First-principles data

Within ωB97M-V//ωB97X-D3(BJ), anion dissociation (SnH3F⁻ → SnH2F⁻ + H, gas phase) (remark: not checked against measurements) is found to have a dissociation energy at 0 K of 1.02 eV.